Calculations on Zn2CdSe2Te (Cm) with DSH yield a computed widest gap near the Fermi level of 2.251 eV and a computed gap between filled and empty levels of 2.251 eV.

With r2SCAN, we obtain for Ti replacing Fe in Fe2B (I4/mcm) (1 of 16 replaced) (remark: doubtful) a substitution energy of -0.19 eV.